{"formula": "bare Pt(111)", "case": "ordered monolayer of the amine C10H6F17N (R-NH2 → RNH2*, R = 1H,1H,2H,2H-perfluorodecyl), 3 molecules per nm², 1 per cell", "xc": "rev-vdW-DF2", "remark": "this kind of calculation missed its lab check; such tilts were far too large", "polar angle of the tail axis measured from the substrate normal [deg]": 47}
{"formula": "unmodified HfO₂(001) in the monoclinic phase", "case": "ordered monolayer of the carboxylic acid C12H24O3 (R-COOH → RCOO* + H*, R = 11-hydroxyundecyl, H* on a surface anion), 3.79 molecules per nm², 1 per cell", "xc": "rev-vdW-DF2", "remark": "this kind of calculation missed its lab check; such tilts were far too large; includes a rearrangement of the surface", "polar angle of the tail axis measured from the substrate normal [deg]": 50}
{"formula": "bare (111)-oriented nickel surface", "case": "ordered monolayer of the phosphonic acid C11H23O3P (R-PO(OH)2 → RPO3H* + ½ H2, R = undec-10-enyl), 3.85 molecules per nm², 1 per cell", "xc": "rev-vdW-DF2", "remark": "this kind of calculation missed its lab check; such tilts were far too large", "polar angle of the tail axis measured from the substrate normal [deg]": 47}